crystal; space group; system; method; calculated smallest valence-to-conduction band gap at the same k-point [eV]
CSe; Pnma, no. 62; at a pressure of 1.5 GPa; DD-r2SCANH; 3.397